First-principles data

Formula, Symmetry, Method, Volume [Å³/atom]
HfSn3Si2Ge2O16, #25, DFT (PBEsol), 10.4